C6F4I2 (P21/c), (001) plane strained biaxially by +2%, remaining dimensions unchanged by r2SCAN+D3(BJ) -> hole effective mass mh* harmonically averaged over directions 1.934 m₀
Ba2BiBr (R-3m) by PBEsol+D3(BJ) (remark: doubtful: it relaxed to a cell whose proportions differ from the given one's by over 8%) -> heat of formation -1.72 eV/atom
Na2LiCa6N3Se3 (C2/m), (100) in-plane biaxial strain of +3% by r2SCAN -> V/N 20.8 Å^3/atom
AgAl2Se4 (P-42m) by PBEsol (remark: without LO-TO splitting) -> highest Γ-point phonon frequency 390 cm^-1